Simulation summary

With DFT-r2SCAN, we obtain for Mo (Im-3m) (in compression along [111], other stresses relaxed) (remark: past the first instability in r2SCAN) a shortest Mo–Mo bond length at peak stress among bonds present in the unstrained crystal of 1.91 Å and a length of the longest original Mo–Mo bond at the stress maximum of 3.25 Å.
Calculations on the MoP (41-51) twin boundary (WC type) with DFT-r2SCAN yield a nearest-neighbor Mo-Mo distance (shortest) of 2.73 Å, a smallest distance between an molybdenum atom and any phosphorus atom of 2.28 Å and a nearest-neighbor P-P distance (shortest) of 2.27 Å.